First-principles data

Within PBEsol, Mg2SnSiN4 [I-4] (+1.5% biaxial strain in the (100) plane) is found to have an energy relative to the unstrained cell of 3.446 meV/atom and a mean in-plane stress, positive in tension of 3.042 GPa. rhombohedral Co$_{4}$ZnGe$_{3}$ [R3] was studied in optB88-vdW, where its density of states within about 0.2 eV of the Fermi level equals 0.610 states/eV per atom, its spin polarisation near the Fermi level equals -37.53 % and its largest spin moment on one atom equals 0.541 μB. Within LDA, trigonal Si$_{8}$C$_{7}$Ge [P3m1] (P = 2 GPa) is found to have a density of states within about 0.4 eV of the Fermi level of 0.109 states/eV per atom. orthorhombic LiLaPbP$_{2}$ [Pmmm] (-2.25% (001) biaxial strain) was studied in PBE, where its density of states within about 0.2 eV of the Fermi level equals 0.289 states/eV per atom and its mean in-plane stress, positive in tension equals -3.536 GPa.